{"formula": "CrSn2F11", "sg": "Iba2", "xc": "r2SCAN+U", "Cr 3d electron count per atom (filled states)": 3.8, "centroid of the occupied Cr 3d PDOS (E_VBM = 0) [eV]": -2.11, "Sn 5s electron count per atom (filled states)": 0.5, "centroid of the occupied Sn 5s PDOS (E_VBM = 0) [eV]": -7.37, "Sn 5p electron count per atom (filled states)": 0.7, "centroid of the occupied Sn 5p PDOS (E_VBM = 0) [eV]": -4.92}
{"formula": "Ba2MgGa7", "sg": "P-4m2", "xc": "r2SCAN meta-GGA", "Ba 5p electron count per atom (filled states)": 5.9, "centre of gravity of the occupied Ba 5p states with respect to the Fermi energy [eV]": -13.61, "Ga 4s electron count per atom (filled states)": 1.2, "centre of gravity of the occupied Ga 4s states with respect to the Fermi energy [eV]": -6.32, "Ga 4p electron count per atom (filled states)": 2.4, "centre of gravity of the occupied Ga 4p states with respect to the Fermi energy [eV]": -2.88}
{"formula": "Cs2FeCrS4", "sg": "Fddd", "xc": "r2SCAN+rVV10", "Cs 5p electron count per atom (filled states)": 6.0, "centroid of the occupied Cs 5p PDOS (E_VBM = 0) [eV]": -8.51, "Fe 3d electron count per atom (filled states)": 6.3, "centroid of the occupied Fe 3d PDOS (E_VBM = 0) [eV]": -3.36, "Cr 3d electron count per atom (filled states)": 4.9, "centroid of the occupied Cr 3d PDOS (E_VBM = 0) [eV]": -2.63}
{"formula": "ordered Ta0.5Nb0.5W0.5Mo1.5", "sg": "P2_1/m", "xc": "r2SCAN meta-GGA", "Mo 4d electron count per atom (filled states)": 5.2, "centre of gravity of the occupied Mo 4d states with respect to the Fermi energy [eV]": -2.50}
{"formula": "BaAg2In", "sg": "P6_3/mmc", "xc": "r2SCAN meta-GGA", "Ba 5p electron count per atom (filled states)": 6.0, "centre of gravity of the occupied Ba 5p states with respect to the Fermi energy [eV]": -14.22, "Ag 4d electron count per atom (filled states)": 9.8, "centre of gravity of the occupied Ag 4d states with respect to the Fermi energy [eV]": -5.02, "In 5s electron count per atom (filled states)": 1.5, "centre of gravity of the occupied In 5s states with respect to the Fermi energy [eV]": -5.70}
{"formula": "C12H11N3O5", "sg": "P2_1", "xc": "r2SCAN+rVV10", "C 2p electron count per atom (filled states)": 2.6, "centroid of the occupied C 2p PDOS (E_VBM = 0) [eV]": -5.02, "H 1s electron count per atom (filled states)": 0.6, "centroid of the occupied H 1s PDOS (E_VBM = 0) [eV]": -6.41, "O 2p electron count per atom (filled states)": 4.6, "centroid of the occupied O 2p PDOS (E_VBM = 0) [eV]": -3.53}
{"formula": "NiPd3Ga2", "sg": "Ibam", "xc": "r2SCAN meta-GGA", "Ga 4p electron count per atom (filled states)": 2.1, "centre of gravity of the occupied Ga 4p states with respect to the Fermi energy [eV]": -3.52}
{"formula": "LaGd2Mg3Pd2Au", "sg": "Amm2", "xc": "r2SCAN meta-GGA", "Gd 4f electron count per atom (filled states)": 7.0, "centre of gravity of the occupied Gd 4f states with respect to the Fermi energy [eV]": -5.69, "Pd 4d electron count per atom (filled states)": 9.3, "centre of gravity of the occupied Pd 4d states with respect to the Fermi energy [eV]": -3.39, "Au 5d electron count per atom (filled states)": 9.7, "centre of gravity of the occupied Au 5d states with respect to the Fermi energy [eV]": -5.27}
{"formula": "Ta4NbRh", "sg": "Cmmm", "xc": "r2SCAN meta-GGA", "Ta 5d electron count per atom (filled states)": 3.9, "centre of gravity of the occupied Ta 5d states with respect to the Fermi energy [eV]": -2.21, "Nb 4d electron count per atom (filled states)": 4.5, "centre of gravity of the occupied Nb 4d states with respect to the Fermi energy [eV]": -1.82, "Rh 4d electron count per atom (filled states)": 8.1, "centre of gravity of the occupied Rh 4d states with respect to the Fermi energy [eV]": -3.55}
{"formula": "PuZnPN", "sg": "R-3m", "xc": "r2SCAN meta-GGA", "Pu 6d electron count per atom (filled states)": 1.9, "centre of gravity of the occupied Pu 6d states with respect to the Fermi energy [eV]": -3.56, "Pu 5f electron count per atom (filled states)": 5.0, "centre of gravity of the occupied Pu 5f states with respect to the Fermi energy [eV]": -1.20, "Zn 3d electron count per atom (filled states)": 10, "centre of gravity of the occupied Zn 3d states with respect to the Fermi energy [eV]": -7.39}
{"formula": "Na2CaNpBr8", "sg": "P2/m", "xc": "r2SCAN+U", "Np 6d electron count per atom (filled states)": 2.2, "Np 5f electron count per atom (filled states)": 3.8, "centroid of the occupied Np 5f PDOS (E_VBM = 0) [eV]": -1.50, "Br 4p electron count per atom (filled states)": 5.5, "centroid of the occupied Br 4p PDOS (E_VBM = 0) [eV]": -1.46}
{"formula": "Y5Si2Te2", "sg": "Cmce", "xc": "r2SCAN+rVV10", "Y 4d electron count per atom (filled states)": 2.2, "centre of gravity of the occupied Y 4d states with respect to the Fermi energy [eV]": -2.41, "Si 3p electron count per atom (filled states)": 3.1, "centre of gravity of the occupied Si 3p states with respect to the Fermi energy [eV]": -2.46, "Te 5s electron count per atom (filled states)": 1.6, "centre of gravity of the occupied Te 5s states with respect to the Fermi energy [eV]": -12.63}
{"formula": "Ni2MnSi", "sg": "Fm-3m", "xc": "r2SCAN meta-GGA", "Ni 3d electron count per atom (filled states)": 8.9, "centre of gravity of the occupied Ni 3d states with respect to the Fermi energy [eV]": -2.54, "Mn 3d electron count per atom (filled states)": 5.7, "centre of gravity of the occupied Mn 3d states with respect to the Fermi energy [eV]": -3.14, "Si 3p electron count per atom (filled states)": 3.3, "centre of gravity of the occupied Si 3p states with respect to the Fermi energy [eV]": -4.90}
{"formula": "SrMgZn", "sg": "P2_1/c", "xc": "r2SCAN meta-GGA", "Zn 3d electron count per atom (filled states)": 10, "centre of gravity of the occupied Zn 3d states with respect to the Fermi energy [eV]": -7.32}
{"formula": "zircon-type ScVO4", "sg": "I41/amd", "xc": "r2SCAN meta-GGA", "Sc 3d electron count per atom (filled states)": 1.1, "centroid of the occupied Sc 3d PDOS (E_VBM = 0) [eV]": -2.73, "V 3d electron count per atom (filled states)": 2.9, "centroid of the occupied V 3d PDOS (E_VBM = 0) [eV]": -3.28, "O 2p electron count per atom (filled states)": 4.8, "centroid of the occupied O 2p PDOS (E_VBM = 0) [eV]": -2.21}
{"formula": "Y12Co6Ge", "sg": "Im-3", "xc": "r2SCAN meta-GGA", "Ge 4p electron count per atom (filled states)": 3.3, "centre of gravity of the occupied Ge 4p states with respect to the Fermi energy [eV]": -1.98}
{"formula": "YPt3Sn", "sg": "I4mm", "xc": "r2SCAN meta-GGA", "Sn 5p electron count per atom (filled states)": 2.7, "centre of gravity of the occupied Sn 5p states with respect to the Fermi energy [eV]": -3.79}
{"formula": "La2Pd2Cu", "sg": "C2/m", "xc": "r2SCAN meta-GGA", "La 5d electron count per atom (filled states)": 2.1, "centre of gravity of the occupied La 5d states with respect to the Fermi energy [eV]": -2.24, "La 4f electron count per atom (filled states)": 0.2, "centre of gravity of the occupied La 4f states with respect to the Fermi energy [eV]": -2.21, "Pd 4d electron count per atom (filled states)": 9.3, "centre of gravity of the occupied Pd 4d states with respect to the Fermi energy [eV]": -3.23}
{"formula": "CaMnIn4Se8", "sg": "R3m", "xc": "r2SCAN+rVV10", "Mn 3d electron count per atom (filled states)": 5.3, "centre of gravity of the occupied Mn 3d states with respect to the Fermi energy [eV]": -2.92, "In 5s electron count per atom (filled states)": 1.0, "centre of gravity of the occupied In 5s states with respect to the Fermi energy [eV]": -6.29, "In 5p electron count per atom (filled states)": 1.6, "Se 4p electron count per atom (filled states)": 4.7}
{"formula": "Pu3Au4Zn2", "sg": "C2/m", "xc": "r2SCAN meta-GGA", "Pu 6d electron count per atom (filled states)": 2.6, "centre of gravity of the occupied Pu 6d states with respect to the Fermi energy [eV]": -2.97, "Pu 5f electron count per atom (filled states)": 5.5, "centre of gravity of the occupied Pu 5f states with respect to the Fermi energy [eV]": -1.06, "Au 5d electron count per atom (filled states)": 9.6, "centre of gravity of the occupied Au 5d states with respect to the Fermi energy [eV]": -4.97}
{"formula": "KPbBrF2", "sg": "Cmcm", "xc": "r2SCAN meta-GGA", "K 3p electron count per atom (filled states)": 6.0, "centroid of the occupied K 3p PDOS (E_VBM = 0) [eV]": -11.24, "Pb 6s electron count per atom (filled states)": 1.9, "centroid of the occupied Pb 6s PDOS (E_VBM = 0) [eV]": -5.23, "Pb 6p electron count per atom (filled states)": 0.8, "centroid of the occupied Pb 6p PDOS (E_VBM = 0) [eV]": -2.85}
{"formula": "La3Ni13B2", "sg": "P6/mmm", "xc": "r2SCAN meta-GGA", "B 2p electron count per atom (filled states)": 2.7, "centre of gravity of the occupied B 2p states with respect to the Fermi energy [eV]": -4.32}
{"formula": "SrCaGe4", "sg": "F-43m", "xc": "r2SCAN meta-GGA", "Ge 4s electron count per atom (filled states)": 1.6, "centroid of the occupied Ge 4s PDOS (E_VBM = 0) [eV]": -7.73, "Ge 4p electron count per atom (filled states)": 2.9, "centroid of the occupied Ge 4p PDOS (E_VBM = 0) [eV]": -3.08}
{"formula": "Na3P3O6N3H3·H2O", "sg": "C2", "xc": "r2SCAN meta-GGA", "H 1s electron count per atom (filled states)": 0.4, "centroid of the occupied H 1s PDOS (E_VBM = 0) [eV]": -6.87}
{"formula": "C9H16ClCuNO8", "sg": "P-1", "xc": "r2SCAN+rVV10", "C 2p electron count per atom (filled states)": 2.5, "centroid of the occupied C 2p PDOS (E_VBM = 0) [eV]": -5.48, "O 2p electron count per atom (filled states)": 4.9, "centroid of the occupied O 2p PDOS (E_VBM = 0) [eV]": -4.22, "Cl 3p electron count per atom (filled states)": 5.7, "centroid of the occupied Cl 3p PDOS (E_VBM = 0) [eV]": -1.14}
{"formula": "Sr2MgPt2Sn3", "sg": "Cm", "xc": "r2SCAN meta-GGA", "Pt 5d electron count per atom (filled states)": 9.2, "centre of gravity of the occupied Pt 5d states with respect to the Fermi energy [eV]": -3.48, "Sn 5s electron count per atom (filled states)": 1.6, "centre of gravity of the occupied Sn 5s states with respect to the Fermi energy [eV]": -7.47, "Sn 5p electron count per atom (filled states)": 3.2, "centre of gravity of the occupied Sn 5p states with respect to the Fermi energy [eV]": -2.88}
{"formula": "UTeO5", "sg": "Pbcm", "xc": "r2SCAN+rVV10", "Te 5p electron count per atom (filled states)": 1.8, "centroid of the occupied Te 5p PDOS (E_VBM = 0) [eV]": -4.03, "O 2p electron count per atom (filled states)": 4.6, "centroid of the occupied O 2p PDOS (E_VBM = 0) [eV]": -2.53}
{"formula": "Zr6Ga2B", "sg": "P-62m", "xc": "r2SCAN meta-GGA", "Zr 4d electron count per atom (filled states)": 3.0, "centre of gravity of the occupied Zr 4d states with respect to the Fermi energy [eV]": -1.32, "Ga 4s electron count per atom (filled states)": 1.2, "centre of gravity of the occupied Ga 4s states with respect to the Fermi energy [eV]": -6.30, "Ga 4p electron count per atom (filled states)": 2.5, "centre of gravity of the occupied Ga 4p states with respect to the Fermi energy [eV]": -1.83}
{"formula": "MoPd4", "sg": "I4/m", "xc": "r2SCAN meta-GGA", "Mo 4d electron count per atom (filled states)": 5.0, "centre of gravity of the occupied Mo 4d states with respect to the Fermi energy [eV]": -2.78, "Pd 4d electron count per atom (filled states)": 9.2, "centre of gravity of the occupied Pd 4d states with respect to the Fermi energy [eV]": -3.20}
{"formula": "CuZn(SO4)2", "sg": "P2_1/c", "xc": "r2SCAN+U", "Cu 3d electron count per atom (filled states)": 9.2, "centroid of the occupied Cu 3d PDOS (E_VBM = 0) [eV]": -3.38, "Zn 3d electron count per atom (filled states)": 10, "centroid of the occupied Zn 3d PDOS (E_VBM = 0) [eV]": -3.97, "S 3p electron count per atom (filled states)": 1.2, "centroid of the occupied S 3p PDOS (E_VBM = 0) [eV]": -6.48}
{"formula": "SrZnZr2N4", "sg": "Cmcm", "xc": "r2SCAN meta-GGA", "Zn 3d electron count per atom (filled states)": 9.9, "centroid of the occupied Zn 3d PDOS (E_VBM = 0) [eV]": -6.52, "Zr 4d electron count per atom (filled states)": 2.1, "centroid of the occupied Zr 4d PDOS (E_VBM = 0) [eV]": -3.11, "N 2p electron count per atom (filled states)": 4.4, "centroid of the occupied N 2p PDOS (E_VBM = 0) [eV]": -2.46}
{"formula": "C17H13ClCuN2O6", "sg": "P-1", "xc": "r2SCAN+rVV10", "N 2p electron count per atom (filled states)": 3.5, "centroid of the occupied N 2p PDOS (E_VBM = 0) [eV]": -5.19, "H 1s electron count per atom (filled states)": 0.7, "centroid of the occupied H 1s PDOS (E_VBM = 0) [eV]": -6.24, "Cu 3d electron count per atom (filled states)": 9.3, "centroid of the occupied Cu 3d PDOS (E_VBM = 0) [eV]": -2.25}